DFT results

Task: estimate the mBJ result for V2MgO6 in C2/m (at 4 GPa).
Answer: hole eff. mass (directional harmonic avg.) 2.198 m_0

Task: estimate the r2SCAN result for an ultrathin sheet of HgSbSe2S.
Answer: hole eff. mass (directional harmonic avg.) 0.245 m_0

Task: estimate the PBEsol result for Al3B2As5 in R3m.
Answer: hole eff. mass (directional harmonic avg.) 0.240 m_0

Task: estimate the PBE result for KBiO2 in R-3m.
Answer: hole eff. mass (directional harmonic avg.) 2.198 m_0

Q: What does PBE give for Al2CuAuO4 in P-6m2?
A: The hole eff. mass (directional harmonic avg.) is 0.502 m_0.

Task: estimate the rev-vdW-DF2 result for h-BN (remark: doubtful).
Answer: hole eff. mass (directional harmonic avg.) 0.967 m_0

Task: estimate the PBEsol result for SnGeSi10 in Cm.
Answer: hole eff. mass (directional harmonic avg.) 0.195 m_0

Task: estimate the r2SCAN result for SnHfS4 in P-3m1 (-1.6% uniaxial strain along [11-20]) (remark: doubtful).
Answer: hole eff. mass (directional harmonic avg.) 0.400 m_0